Formula & Symmetry & Method & Result \\
\hline
PdRh$_{2}$Mg$_{5}$ & Pbam & r2SCAN meta-GGA & Im ε$_{inter}$ at ħω = 3 eV 10; Im ε$_{inter}$ at ħω = 5 eV 4.1 \\
AuPtMg$_{4}$ & P4/mmm & r2SCAN meta-GGA & Im ε$_{inter}$ at ħω = 3 eV 4.0; Im ε$_{inter}$ at ħω = 5 eV 2.7 \\
Rh3PtGe4 & Pm & r2SCAN meta-GGA & Im ε$_{inter}$ at ħω = 3 eV 16; Im ε$_{inter}$ at ħω = 5 eV 12 \\
InZr5S8 & C2/m & r2SCAN meta-GGA & Im ε$_{inter}$ at ħω = 0.5 eV 38; Im ε$_{inter}$ at ħω = 0.75 eV 27; Im ε$_{inter}$ at ħω = 1 eV 20; Im ε$_{inter}$ at ħω = 1.25 eV 14; Im ε$_{inter}$ at ħω = 1.5 eV 7.7; Im ε$_{inter}$ at ħω = 2 eV 3.8 \\
IrCo & P-6m2 & r2SCAN meta-GGA & Im ε$_{inter}$ at ħω = 0.5 eV 33; Im ε$_{inter}$ at ħω = 0.75 eV 29; Im ε$_{inter}$ at ħω = 1 eV 33; Im ε$_{inter}$ at ħω = 1.25 eV 41; Im ε$_{inter}$ at ħω = 1.5 eV 52; Im ε$_{inter}$ at ħω = 2 eV 40 \\
VTaGeC & P6$_{3}$mc & r2SCAN meta-GGA & Im ε$_{inter}$ at ħω = 3 eV 16; Im ε$_{inter}$ at ħω = 5 eV 14 \\
NiCoTh$_{2}$Si$_{4}$ & Amm2 & r2SCAN meta-GGA & Im ε$_{inter}$ at ħω = 3 eV 12; Im ε$_{inter}$ at ħω = 5 eV 12 \\
cubic Al$_{3}$Ti & - & r2SCAN meta-GGA & Im ε$_{inter}$ at ħω = 0.5 eV 59; Im ε$_{inter}$ at ħω = 0.75 eV 31; Im ε$_{inter}$ at ħω = 1 eV 21; Im ε$_{inter}$ at ħω = 1.25 eV 14; Im ε$_{inter}$ at ħω = 1.5 eV 12; Im ε$_{inter}$ at ħω = 2 eV 16 \\
Mn$_{3}$ScSi$_{2}$ & P6/mmm & r2SCAN meta-GGA & Im ε$_{inter}$ at ħω = 3 eV 15; Im ε$_{inter}$ at ħω = 5 eV 8.5 \\
PtCo$_{2}$Te$_{6}$ & P-31m & r2SCAN+rVV10 & Im ε$_{inter}$ at ħω = 3 eV 12; Im ε$_{inter}$ at ħω = 5 eV 7.2 \\
V & P63/mmc & r2SCAN meta-GGA & Im ε$_{inter}$ at ħω = 0.5 eV 68; Im ε$_{inter}$ at ħω = 0.75 eV 58; Im ε$_{inter}$ at ħω = 1 eV 62; Im ε$_{inter}$ at ħω = 1.25 eV 58; Im ε$_{inter}$ at ħω = 1.5 eV 54; Im ε$_{inter}$ at ħω = 2 eV 37 \\
AgPd$_{8}$Ba$_{3}$ & R3m & r2SCAN meta-GGA & Im ε$_{inter}$ at ħω = 3 eV 12; Im ε$_{inter}$ at ħω = 5 eV 6.5 \\